Mg3Pd4Sn (I4/mmm, no. 139); DFT (r2SCAN); absorption of a small sphere in water (400 to 700 nm) 34 μm²/μm³; absorption of a small sphere in water (700 to 1350 nm) 2.6 μm²/μm³
Mn3FeTe6 (R3, no. 146); DFT (r2SCAN); magnetisation 0.32 T; spin polarisation at Fermi level 71 %
C12H10Br2N2Zn (P-1); r2SCAN+rVV10; elastic constant (C24) 0.2 GPa; elastic constant (C25) -0.8 GPa; elastic constant (C26) -2.2 GPa; elastic constant (C34) -1.7 GPa; elastic constant (C35) -5.9 GPa; elastic constant (C36) -1.6 GPa
Yb4Ni10Ga21 (C2/m, no. 12); DFT (r2SCAN); volume 15 Å³/atom
Rb2ScSi4O10F (I4/m, no. 87); DFT (r2SCAN); gap slope with pressure 47.1 meV/GPa; computed gap slope with log volume -3.76 eV; computed least direct gap slope with log volume -4.05 eV; hydrostatic bulk modulus 79.9 GPa
ZrNiCuSi2 (I-4m2); DFT (r2SCAN); elastic constant (C11) 269 GPa; elastic constant (C12) 106 GPa; elastic constant (C13) 128 GPa; elastic constant (C33) 287 GPa; elastic constant (C44) 107 GPa; elastic constant (C66) 102 GPa
CsK2Au3Bi2 (R-3m, no. 166); r2SCAN+rVV10; energy of formation -0.4 eV/atom
Ca4Bi2Sb (I-42d); r2SCAN+rVV10; unscreened plasma energy of free electrons 1.88 eV; least unscreened plasma energy over polarisations 1.80 eV; lowest plasmon 12.79 eV; sunlight absorbed by an opaque piece 66 %; daylight through a 10 nm film 47 %; width of hyperbolic range 0.00 eV